Computed values

Q: What does RPBE//rev-vdW-DF2 give for CHOH* → HCO* + H* on Ru(0001)?
A: The energy barrier for the surface reaction from the adsorbed initial state is 0.77 eV.

Q: What does optB88-vdW//rev-vdW-DF2 give for the reaction CH2CCH* → CHCCH* + H* on Mo(110) (remark: the same calculation in rev-vdW-DF2 missed its lab check)?
A: The energy barrier for the surface reaction from the adsorbed initial state is 0.81 eV.